Simulation summary

Mg3Au4Zn2 [C2/m] / r2SCAN / G: 23.3 GPa / Young's modulus: 64.4 GPa / Poisson's ratio: 0.38 / density: 10.9 g/cm³ / hydrostatic bulk modulus: 84.7 GPa / elastic anisotropy index Aᵁ: 6.4
rhombohedral RbGdSe2 [R-3m, #166] / r2SCAN+rVV10 / G: 24.9 GPa / Young's modulus: 61.9 GPa / Poisson's ratio: 0.24 / density: 5.41 g/cm³ / hydrostatic bulk modulus: 40.4 GPa / elastic anisotropy index Aᵁ: 0.72
monoclinic CaZn3Ge2 [C2/m, #12] / r2SCAN / G: 22.3 GPa / Young's modulus: 60.1 GPa / Poisson's ratio: 0.34 / density: 5.66 g/cm³ / hydrostatic bulk modulus: 63.9 GPa / elastic anisotropy index Aᵁ: 2.0
MgCu2-type HoAl2 / r2SCAN / G: 68.9 GPa / Young's modulus: 164 GPa / Poisson's ratio: 0.19 / density: 6.12 g/cm³ / hydrostatic bulk modulus: 88.5 GPa / elastic anisotropy index Aᵁ: 0.06 [measured: density 6.095 g/cm³ (X-ray density)]
monoclinic RbInS2 [C2/c, #15] / r2SCAN+rVV10 / G: 11.5 GPa / Young's modulus: 30.5 GPa / Poisson's ratio: 0.33 / density: 3.73 g/cm³ / hydrostatic bulk modulus: 29.5 GPa / elastic anisotropy index Aᵁ: 0.92
tetragonal BaSrAg2S2F2 [P4mm, #99] / r2SCAN / G: 28.4 GPa / Young's modulus: 73.8 GPa / Poisson's ratio: 0.30 / density: 5.64 g/cm³ / hydrostatic bulk modulus: 60.6 GPa / elastic anisotropy index Aᵁ: 0.33
Sr2ZnRhO6 [I4/m] / r2SCAN / G: 38.8 GPa / Young's modulus: 107 GPa / Poisson's ratio: 0.38 / density: 5.97 g/cm³ / hydrostatic bulk modulus: 146 GPa / elastic anisotropy index Aᵁ: 1.1
monoclinic Ti5TaC3 [C2/m, #12] / r2SCAN / G: 123 GPa / Young's modulus: 308 GPa / Poisson's ratio: 0.25 / density: 6.34 g/cm³ / hydrostatic bulk modulus: 207 GPa / elastic anisotropy index Aᵁ: 0.25
Sc6BiAs2Se3 [C2/m] / r2SCAN / G: 51.6 GPa / Young's modulus: 128 GPa / Poisson's ratio: 0.24 / density: 5.55 g/cm³ / hydrostatic bulk modulus: 80.3 GPa / elastic anisotropy index Aᵁ: 0.41
B33 HfNi / r2SCAN / G: 34.7 GPa / Young's modulus: 97.1 GPa / Poisson's ratio: 0.40 / density: 12.3 g/cm³ / hydrostatic bulk modulus: 162 GPa / elastic anisotropy index Aᵁ: 19
tetragonal CrNiPd2 [P4/mmm, #123] / r2SCAN / G: 71.3 GPa / Young's modulus: 187 GPa / Poisson's ratio: 0.31 / density: 9.82 g/cm³ / hydrostatic bulk modulus: 164 GPa / elastic anisotropy index Aᵁ: 0.87
V7Te12 [C2/m] / r2SCAN+rVV10 / G: 22.7 GPa / Young's modulus: 57.5 GPa / Poisson's ratio: 0.27 / density: 6.56 g/cm³ / hydrostatic bulk modulus: 40.1 GPa / elastic anisotropy index Aᵁ: 0.68
Zr2Cu4GaAl [P-3m1] / r2SCAN / G: 70.7 GPa / Young's modulus: 182 GPa / Poisson's ratio: 0.28 / density: 7.29 g/cm³ / hydrostatic bulk modulus: 140 GPa / elastic anisotropy index Aᵁ: 0.04
orthorhombic Sr2Pt3In5 [Cmc21, #36] / r2SCAN / G: 26.7 GPa / Young's modulus: 71.8 GPa / Poisson's ratio: 0.35 / density: 9.60 g/cm³ / hydrostatic bulk modulus: 76.6 GPa / elastic anisotropy index Aᵁ: 0.26
monoclinic K2Ag(CO3)2 [C2/m, #12] / r2SCAN / G: 13.9 GPa / Young's modulus: 36.3 GPa / Poisson's ratio: 0.31 / density: 3.23 g/cm³ / hydrostatic bulk modulus: 24.1 GPa / elastic anisotropy index Aᵁ: 3.3
monoclinic Mg3GaBi2 [C2/m, #12] / r2SCAN+rVV10 / G: 12.1 GPa / Young's modulus: 33.3 GPa / Poisson's ratio: 0.38 / density: 6.41 g/cm³ / hydrostatic bulk modulus: 44.7 GPa / elastic anisotropy index Aᵁ: 3.1
orthorhombic Cr2TeSe2 [Immm, #71] / r2SCAN / G: 32.4 GPa / Young's modulus: 82.1 GPa / Poisson's ratio: 0.27 / density: 5.59 g/cm³ / hydrostatic bulk modulus: 57.6 GPa / elastic anisotropy index Aᵁ: 0.80
Ti2Mn12P7 [P-6] / r2SCAN / G: 88.5 GPa / Young's modulus: 214 GPa / Poisson's ratio: 0.21 / density: 6.14 g/cm³ / hydrostatic bulk modulus: 122 GPa / elastic anisotropy index Aᵁ: 0.21
TeO2 [C2/c] / r2SCAN+rVV10 / G: 25.5 GPa / Young's modulus: 62.2 GPa / Poisson's ratio: 0.22 / density: 5.77 g/cm³ / hydrostatic bulk modulus: 29.2 GPa / elastic anisotropy index Aᵁ: 2.8 [measured: TeO2 (P41212): Young's modulus 45 GPa; TeO2 (tetragonal, P41212): shear modulus 20.15 GPa (298 K, Hill average from single-crystal constants, ultrasonic pulse), Poisson's ratio 0.314 (298 K, Hill average from single-crystal constants, ultrasonic pulse), bulk modulus 44.45 GPa (293 K, isothermal, Hill average from single-crystal constants, ultrasonic pulse); TeO2 (α, P41212): density 6.02 g/cm³]
triclinic TlHfPS5 [P-1, #2] / r2SCAN+rVV10 / G: 10.4 GPa / Young's modulus: 26.4 GPa / Poisson's ratio: 0.27 / density: 4.78 g/cm³ / hydrostatic bulk modulus: 17.3 GPa / elastic anisotropy index Aᵁ: 2.2
C4H12BKO12Sr [P1] / r2SCAN+rVV10 / G: 16.1 GPa / Young's modulus: 42.8 GPa / Poisson's ratio: 0.33 / density: 2.30 g/cm³ / hydrostatic bulk modulus: 39.9 GPa / elastic anisotropy index Aᵁ: 0.84
rhombohedral Fe2As3 [R-3c, #167] / r2SCAN / G: 67.9 GPa / Young's modulus: 167 GPa / Poisson's ratio: 0.23 / density: 7.03 g/cm³ / hydrostatic bulk modulus: 102 GPa / elastic anisotropy index Aᵁ: 0.57
tetragonal Nb3Te2 [I4/mmm, #139] / r2SCAN+rVV10 / G: 32.5 GPa / Young's modulus: 83.5 GPa / Poisson's ratio: 0.29 / density: 7.86 g/cm³ / hydrostatic bulk modulus: 51.4 GPa / elastic anisotropy index Aᵁ: 6.1
triclinic NH4ZnBP2O8 [P-1, #2] / r2SCAN / G: 21.4 GPa / Young's modulus: 55.4 GPa / Poisson's ratio: 0.30 / density: 2.68 g/cm³ / hydrostatic bulk modulus: 44.1 GPa / elastic anisotropy index Aᵁ: 2.3 [measured: density 2.687 g/cm³ (triclinic, X-ray density)]
orthorhombic LaP3O9 [C2221, #20] / r2SCAN / G: 26.5 GPa / Young's modulus: 70.4 GPa / Poisson's ratio: 0.33 / density: 3.42 g/cm³ / hydrostatic bulk modulus: 66.5 GPa / elastic anisotropy index Aᵁ: 2.3 [measured: LaP3O9 (amorphous): density 3.26 g/cm³ (melt-quenched glass)]
orthorhombic LaCuInGa2 [Imm2, #44] / r2SCAN / G: 43.1 GPa / Young's modulus: 110 GPa / Poisson's ratio: 0.27 / density: 7.35 g/cm³ / hydrostatic bulk modulus: 79.9 GPa / elastic anisotropy index Aᵁ: 0.68
WNiRh2 [Pmmn] / r2SCAN / G: 112 GPa / Young's modulus: 298 GPa / Poisson's ratio: 0.33 / density: 14 g/cm³ / hydrostatic bulk modulus: 293 GPa / elastic anisotropy index Aᵁ: 0.18
tetragonal CaZn2Al6 [P4/mmm, #123] / r2SCAN / G: 35.0 GPa / Young's modulus: 91.1 GPa / Poisson's ratio: 0.30 / density: 3.47 g/cm³ / hydrostatic bulk modulus: 76.4 GPa / elastic anisotropy index Aᵁ: 0.19
tetragonal Zr3Ru2Pd [P4/mmm, #123] / r2SCAN / G: 56.5 GPa / Young's modulus: 153 GPa / Poisson's ratio: 0.35 / density: 9.08 g/cm³ / hydrostatic bulk modulus: 173 GPa / elastic anisotropy index Aᵁ: 0.45
trigonal BiMgIrO6 [P-31c, #163] / r2SCAN / G: 62.5 GPa / Young's modulus: 160 GPa / Poisson's ratio: 0.28 / density: 8.03 g/cm³ / hydrostatic bulk modulus: 110 GPa / elastic anisotropy index Aᵁ: 0.64
tetragonal Sc4Ru3Cu [P4/mmm, #123] / r2SCAN / G: 59.5 GPa / Young's modulus: 156 GPa / Poisson's ratio: 0.31 / density: 6.92 g/cm³ / hydrostatic bulk modulus: 137 GPa / elastic anisotropy index Aᵁ: 0.12
orthorhombic CaLa3Te4 [Cmmm, #65] / r2SCAN+rVV10 / G: 27.5 GPa / Young's modulus: 70.8 GPa / Poisson's ratio: 0.29 / density: 6.04 g/cm³ / hydrostatic bulk modulus: 55.5 GPa / elastic anisotropy index Aᵁ: 3.2